Computed values

With GGA-PBEsol, we obtain for CoMnSeTe in No. 156 (+1% strain applied along the [0001] axis) a mean transverse strain of -0.418 %.
Calculations on Al₂In₃Sc₂N₇ in No. 160 (+1.5% strain applied along the [0001] axis) with r²SCAN yield a mean transverse strain of -0.254 %.
With GGA-PBEsol, we obtain for Co₆NbTi in No. 123 (+1% strain applied along the [001] axis) a mean transverse strain of -0.343 %.
With GGA-PBE, we obtain for VTaN₂ in No. 174 (+1.5% strain applied along the [0001] axis) a mean transverse strain of -0.261 %.